{"compound": "rhombohedral YAgTe₂", "space_group": "R3̄m, no. 166", "method": "DFT (r2SCAN)", "net moment [μB/atom]": 0.00}
{"compound": "monoclinic MoNa₂O₃", "space_group": "C2/m, no. 12", "method": "DFT (r2SCAN)", "net moment [μB/atom]": 0.00}
{"compound": "triclinic Ti₂Ni₇O₁₁", "space_group": "P1̄, no. 2", "method": "r2SCAN+U", "net moment [μB/atom]": 0.00}
{"compound": "triclinic Mn₂Cu₃O₃F₃", "space_group": "P1, no. 1", "method": "DFT (r2SCAN)", "net moment [μB/atom]": 0.73}
{"compound": "monoclinic MnAg₂NaCl₆", "space_group": "C2/m, no. 12", "method": "r2SCAN+U+rVV10", "remark": "the magnetic order is undecided", "net moment [μB/atom]": 0.40}
{"compound": "hexagonal WGdP", "space_group": "P6̄2m, no. 189", "method": "DFT (r2SCAN)", "net moment [μB/atom]": 1.97}
{"compound": "TlCdI3", "space_group": "Pnma", "method": "DFT-PBE", "net moment [μB/atom]": 0.00}
{"compound": "cubic Mg₂TlRbF₆", "space_group": "Fm3̄m, no. 225", "method": "r2SCAN0", "net moment [μB/atom]": 0.00}
{"compound": "monoclinic SnBrCl", "space_group": "Cm, no. 8", "method": "r2SCAN+rVV10", "net moment [μB/atom]": 0.00}
{"compound": "tetragonal AlMg₂NaTe₄", "space_group": "I4̄, no. 82", "method": "HSEsol", "net moment [μB/atom]": 0.00}
{"compound": "CuGa2O4", "space_group": "I41/amd", "method": "r2SCAN+rVV10", "net moment [μB/atom]": 0.00}
{"compound": "triclinic HfLu₂CaO₆", "space_group": "P1̄, no. 2", "method": "r2SCANh", "net moment [μB/atom]": 0.00}